| Formula | Symmetry | Functional | Spectral reflectance R(λ) at 450 nm [%] | Spectral reflectance R(λ) at 550 nm [%] | Spectral reflectance R(λ) at 633 nm [%] | Spectral reflectance R(λ) at 650 nm [%] |
|---|---|---|---|---|---|---|
| tetragonal ordered SrAu2Sn0.5Ge1.5 | P-4m2 | r2SCAN | 47 | 45 | 52 | 54 |
| tetragonal Lu2Au2In | P4/mbm | r2SCAN | 45 | 60 | 71 | 70 |
| orthorhombic Ta2PtCu | Pmm2 | r2SCAN | 53 | 50 | 50 | 50 |
| tetragonal Zr5BN4 | I4/m | r2SCAN | 29 | 31 | 45 | 49 |
| tetragonal Mg5IrPt4 | P4/mmm | r2SCAN | 61 | 68 | 70 | 70 |
| monoclinic Ca2MgPt2 | C2/c | r2SCAN | 42 | 54 | 55 | 55 |
| tetragonal Sc2CoPt | P4/mmm | r2SCAN | 46 | 39 | 45 | 47 |
| tetragonal V5Mo4Re | P4/mmm | r2SCAN | 54 | 58 | 59 | 60 |
| monoclinic Sr2Ni2In3 | C2/m | r2SCAN | 48 | 52 | 53 | 54 |
| Co2FeSi | P4/mmm | r2SCAN | 54 | 54 | 47 | 46 |
| orthorhombic Ca2AuIn3 | Pmm2 | r2SCAN | 46 | 58 | 69 | 70 |
| hexagonal NbNiZn | P63/mmc | r2SCAN | 61 | 64 | 64 | 63 |
| monoclinic YMg3Pd | P21/m | r2SCAN | 62 | 67 | 65 | 65 |
| orthorhombic Zr2In3 | Fdd2 | r2SCAN | 48 | 49 | 52 | 53 |
| triclinic Ru2Rh5Pt2 | P-1 | r2SCAN | 77 | 80 | 81 | 81 |
| rhombohedral Ba2Pd5Au12 | R-3m | r2SCAN | 49 | 51 | 52 | 53 |
| tetragonal BaCuZnSi2 | I-4m2 | r2SCAN | 47 | 44 | 43 | 43 |
| Ba5Zn3 | P4/mmm | r²SCAN+rVV10 | 52 | 54 | 56 | 59 |
| cubic Au2TiAl | Fm-3m | r2SCAN | 57 | 40 | 40 | 41 |
| CuP2 | C2/c | r2SCAN | 46 | 44 | 40 | 39 |
| orthorhombic Y3Ru3Zn | Cmcm | r2SCAN | 53 | 56 | 58 | 58 |
| orthorhombic PdAg6Au5 | Immm | r2SCAN | 48 | 68 | 78 | 80 |
| orthorhombic Ni3Cu3In2 | Pmmm | r2SCAN | 54 | 56 | 56 | 57 |
| NiPd3Ge4 | Pm | r2SCAN | 54 | 56 | 55 | 55 |
| CaAuBi2 | I4/mmm | r²SCAN+rVV10 | 60 | 60 | 60 | 60 |
| LaRu2GeP | I4mm | r2SCAN | 42 | 46 | 44 | 43 |
| orthorhombic TaMo3B2C2 | Amm2 | r2SCAN | 57 | 57 | 56 | 56 |
| Sc4Ir2ZnGa | R-3m | r2SCAN | 37 | 31 | 41 | 44 |
| tetragonal LiRu2B2 | P4/mbm | r2SCAN | 49 | 54 | 54 | 54 |
| cubic Zr4Ru7As6 | Im-3m | r2SCAN | 52 | 53 | 47 | 48 |
| tetragonal Y3Cu2Au | P4/mmm | r2SCAN | 30 | 37 | 53 | 57 |
| Sr2ZnGeSi2 | P63/mmc | r2SCAN | 35 | 39 | 42 | 43 |